{"formula": "ScCa2BiO6", "sg": "R3", "xc": "r²SCAN", "lattice constant a [Å]": 5.665, "cell parameter along the c axis [Å]": 14.27, "density ρ [g/cm^3]": 5.401, "nearest-neighbor distance averaged over all atoms [Å]": 2.122, "min. Ca–1NN distance [Å]": 2.328, "distance from Ca to its farthest first-shell neighbor [Å]": 2.487}
{"formula": "rhombohedral Rb4CdP2", "sg": "R-3m, rhombohedral", "xc": "r2SCAN+SOC", "heat of formation [eV atom⁻¹]": -0.45}
{"formula": "hexagonal Y2TeS", "sg": "P63/mmc, hexagonal", "xc": "PET-MAD-S 1.6 (machine-learned potential)", "minimum optical phonon frequency ω_min at the Γ point (imaginary modes negative) [cm^-1]": 74.13}
{"formula": "trigonal MgZn2Te3", "sg": "P3m1, trigonal", "xc": "HSE06", "calculated lowest direct bandgap [eV]": 2.245}
{"formula": "orthorhombic Rb2Na2MgZn3As4", "sg": "Fmm2, orthorhombic", "case": "at 3 GPa", "xc": "r2SCAN+D3(BJ)", "V/N [A^3/atom]": 22.3}
{"formula": "trigonal MgCd5S6", "sg": "P3m1, trigonal", "xc": "r²SCAN", "density ρ [g/cm^3]": 4.319, "nearest-neighbor distance averaged over all atoms [Å]": 2.520, "lattice constant a [Å]": 4.141, "cell parameter along the c axis [Å]": 20.16, "average distance from the S site to its 4 nearest neighbors [Å]": 2.531}
{"formula": "trigonal TiZn2", "sg": "P-3m1, trigonal", "case": "on the lattice of ScZn2", "xc": "LDA (VWN)", "density of states within about 0.2 eV of the Fermi energy [states/eV per atom]": 0.741}
{"formula": "orthorhombic V3Ag", "sg": "Cmmm, orthorhombic", "xc": "LDA", "heat of formation [eV atom⁻¹]": 0.12}
{"formula": "trigonal SrPbS2O8", "sg": "P-3m1, trigonal", "xc": "PBEsol", "heat of formation [eV atom⁻¹]": -1.87}
{"formula": "AcScTeO6", "sg": "P312", "case": "-2% uniaxial strain along [0001]", "xc": "HSE06", "V/N [A^3/atom]": 14.5}
{"formula": "Bi3InS6", "sg": "R3m", "xc": "vdW-DF-cx", "calculated lowest direct bandgap [eV]": 0.873}
{"formula": "orthorhombic Nb2VMn3Al6", "sg": "Imm2, orthorhombic", "xc": "HSE06", "mean bond length at the Nb site for 8-fold coordination [Å]": 2.633}
{"formula": "tetragonal RbK2TeH", "sg": "P4/mmm, tetragonal", "xc": "LMBJ", "hole eff. mass (directional harmonic avg.) [m_0]": 1.234}
{"formula": "tetragonal ScSb2", "sg": "I4/mcm, tetragonal", "xc": "HSEsol", "density of states within about 0.2 eV of the Fermi energy [states/eV per atom]": 0.483}
{"formula": "cubic ZnPd2Cu", "sg": "Fm-3m, cubic", "case": "+1.6% biaxial strain in the (110) plane, other dimensions held", "xc": "HSE03", "remark": "without LO-TO splitting", "highest optical phonon frequency at Γ [cm^-1]": 197}
{"formula": "tetragonal CaFeMnP2", "sg": "I-4m2, tetragonal", "xc": "PBEsol", "bulk modulus K [GPa]": 104}